C10H6Br2N2O4 [P-1] by HSE06+D3 → crystallographic density Dx 2.053 g/cm³, ⟨dNN⟩ 1.223 angstrom, a-axis lattice constant 5.183 angstrom, b 5.837 angstrom, lattice parameter c 10.51 angstrom, mean first-shell distance at the Br site 1.869 angstrom
B4 Mo1 Re2 [Immm] by r²SCAN → crystallographic density Dx 12.74 g/cm³, ⟨dNN⟩ 2.018 angstrom, a-axis lattice constant 2.953 angstrom, b 3.431 angstrom, lattice parameter c 13.16 angstrom, ⟨d⟩ from the Re site to its 7 NNs 2.294 angstrom